First-principles data

r²SCAN predicts that a (41-1)-oriented Ba3Pt2Zn2As4 surface (No. 12) has an electron work function of 3.35 eV.
r²SCAN predicts that a (01-11)-oriented Cu2Al3 surface (No. 164) has an electron work function of 4.23 eV.